{"compound": "ordered Sn0.5Ge0.5S0.5Se0.5", "system": "2D sheet, uniaxial strain εxx = +2%, x ∥ shortest lattice vector", "method": "GLLB-SC", "hole mass (harmonic mean over directions) [m_e]": 0.172}